Computed values

Compound; System; Theory; Remark; ¹³⁹La Fermi contact hyperfine coupling [MHz]; Anisotropic ¹³⁹La hyperfine coupling constant b (A∥ = a + 2b) [MHz]
A-type lanthanum sesquioxide; La-site Hf complexed with La-site Zr, charge +1, spin 1/2, about Cs symmetry, nucleus: La with 7 O at 2.39 to 2.65 Å, 4.0 Å from the atom with the most spin, mean of 2 alike; DFT-HSE06; "this charge is never the stable one; the isotropic part lacks core polarization"; 19.3; 0.49